{"compound": "K₃Ca₂NpSe₆", "space_group": "No. 12", "method": "r²SCAN+rVV10", "electron effective mass [m_e]": 3.80}
{"compound": "Sc₂HfFe", "space_group": "No. 62", "method": "r2SCAN", "mean Bader basin volume (Sc) [Å³]": 13.3, "mean Bader basin volume (Hf) [Å³]": 26.4, "mean Bader basin volume (Fe) [Å³]": 27.9}
{"compound": "La2Rh2Cd", "space_group": "P4/mbm", "method": "r2SCAN", "reflectance (450 nm) [%]": 56, "reflectance (550 nm) [%]": 56, "reflectance (633 nm) [%]": 58, "reflectance (650 nm) [%]": 59}
{"compound": "VOF₂", "space_group": "No. 5", "method": "r²SCAN+U", "nearest neighbours (V–O) [Å]": 1.61, "nearest neighbours (V–F) [Å]": 1.92}
{"compound": "Sc2SbS", "space_group": "R3m", "method": "r2SCAN", "states at the Fermi level per eV per atom of its element (Sc 3d)": 0.92, "states at the Fermi level per eV per atom of its element (Sb 5s)": 0.006, "states at the Fermi level per eV per atom of its element (Sb 5p)": 0.15, "states at the Fermi level per eV per atom of its element (S 3p)": 0.041}
{"compound": "Ti₂Mo", "space_group": "No. 12", "method": "r2SCAN", "permittivity at 633 nm (ε1)": -0.87, "permittivity at 633 nm (ε2)": 22}
{"compound": "BaInSn₄", "space_group": "No. 71", "method": "r2SCAN", "unscreened plasma energy of free electrons [eV]": 4.39, "least unscreened plasma energy over polarisations [eV]": 2.86, "lowest plasmon [eV]": 11.69, "plasmonic quality −ε1/ε2 at 633 nm": 0.50, "sunlight absorbed by an opaque piece [%]": 31, "daylight through a 10 nm film [%]": 19}
{"compound": "NbAu", "space_group": "No. 67", "method": "r2SCAN", "unscreened plasma energy of free electrons [eV]": 6.35, "least unscreened plasma energy over polarisations [eV]": 5.04, "lowest plasmon [eV]": 13.02, "plasmonic quality −ε1/ε2 at 633 nm": 0.24, "sunlight absorbed by an opaque piece [%]": 35, "daylight through a 10 nm film [%]": 21}
{"compound": "Ca₅Si₂As₆", "space_group": "No. 55", "method": "r2SCAN", "electrons per atom (filled shells, Si 3p)": 2.5, "electrons per atom (filled shells, As 4s)": 1.7, "band centre from the valence band top (filled shells, As 4s) [eV]": -10.47, "electrons per atom (filled shells, As 4p)": 4.4, "band centre from the valence band top (filled shells, As 4p) [eV]": -2.35}
{"compound": "LaInGe", "space_group": "No. 63", "method": "r2SCAN", "electrons per atom (filled shells, In 5p)": 1.9, "band centre from the Fermi level (filled shells, In 5p) [eV]": -2.54, "electrons per atom (filled shells, Ge 4s)": 1.3, "band centre from the Fermi level (filled shells, Ge 4s) [eV]": -8.20, "electrons per atom (filled shells, Ge 4p)": 2.8, "band centre from the Fermi level (filled shells, Ge 4p) [eV]": -2.03}
{"compound": "CaPd6Au6", "space_group": "Immm", "method": "r2SCAN", "states at Fermi level with spin-orbit coupling [per eV per atom]": 0.48}
{"compound": "Dy₅Pd₂In₄", "space_group": "No. 55", "method": "r2SCAN", "elastic constant (C11) [GPa]": 115, "elastic constant (C12) [GPa]": 47.5, "elastic constant (C13) [GPa]": 57.1, "elastic constant (C22) [GPa]": 135, "elastic constant (C23) [GPa]": 55.5, "elastic constant (C33) [GPa]": 98.1}
{"compound": "Sn₅W₈O₂₂", "space_group": "No. 176", "method": "r²SCAN+U", "distance to the next valence band [eV]": 0.08}
{"compound": "Zr₇Ag", "space_group": "No. 225", "method": "r2SCAN", "interband ε2 (3 eV)": 14, "interband ε2 (5 eV)": 6.0}
{"compound": "Ba₅Ga₂Al₃Sn", "space_group": "No. 187", "method": "r2SCAN", "interband ε2 (0.5 eV)": 19, "interband ε2 (0.75 eV)": 14, "interband ε2 (1 eV)": 23, "interband ε2 (1.25 eV)": 27, "interband ε2 (1.5 eV)": 20, "interband ε2 (2 eV)": 19}
{"compound": "Sc₂Pt₄GaSn", "space_group": "No. 38", "method": "r2SCAN", "permittivity at 633 nm (ε1)": 0.75, "permittivity at 633 nm (ε2)": 21}
{"compound": "TiNb₂Ir₅", "space_group": "No. 55", "method": "r2SCAN", "plasma frequency [eV]": 3.38, "rms Fermi velocity [×10⁵ m/s]": 3.53, "resistivity times mean free path [×10⁻¹⁶ Ω m²]": 16.7, "lowest plasma frequency [eV]": 2.76, "highest plasma frequency [eV]": 4.03, "resistivity times mean free path along best axis [×10⁻¹⁶ Ω m²]": 12.4}
{"compound": "VRh₂Pt", "space_group": "No. 123", "method": "r2SCAN", "mean Bader charge (V) [e]": 1.34, "mean Bader charge (Rh) [e]": -0.29, "mean Bader charge (Pt) [e]": -0.75}
{"compound": "Fr₄Mn₃F₁₀", "space_group": "No. 139", "method": "r²SCAN+U", "largest spin moment within a sphere [μB]": 4.32}
{"compound": "BaHfSe₃", "space_group": "No. 20", "method": "HSE06", "calculated least direct gap [eV]": 0.21, "calculated band gap with spin-orbit coupling [eV]": 0.23, "calculated least direct gap with spin-orbit coupling [eV]": 0.23}
{"compound": "Zn₂Mn₉O₁₃", "space_group": "No. 2", "method": "r²SCAN+U", "bulk modulus [GPa]": 118}
{"compound": "C₂₆H₂₈CoF₂N₄O₁₀", "space_group": "No. 2", "method": "r²SCAN+rVV10", "magnetic moment [μB/atom]": 0.04}
{"compound": "VRhB3", "space_group": "Cmcm", "method": "r2SCAN", "plasma frequency [eV]": 3.77, "rms Fermi velocity [×10⁵ m/s]": 3.87, "resistivity times mean free path [×10⁻¹⁶ Ω m²]": 14.8, "lowest plasma frequency [eV]": 2.88, "highest plasma frequency [eV]": 4.21, "resistivity times mean free path along best axis [×10⁻¹⁶ Ω m²]": 11.7}
{"compound": "lithium niobite (LiNbO₂)", "method": "GW (G0W0 from r²SCAN)", "calculated least direct gap [eV]": 2.44, "quasiparticle weight at valence top": 0.76, "quasiparticle weight at conduction bottom": 0.76, "calculated band gap with spin-orbit coupling [eV]": 2.39, "calculated least direct gap with spin-orbit coupling [eV]": 2.39}